Computed values

## cubic NbMn4Pt (No. 216)
DFT-r2SCAN results
color coordinate L*: 82
a* (CIELAB colour): 1
color parameter b*: 4
CIELAB chroma C*: 4

## tetragonal La3Fe2Si2N3 (No. 139)
DFT-r2SCAN results
color coordinate L*: 64
a* (CIELAB colour): 1
color parameter b*: -3
CIELAB chroma C*: 3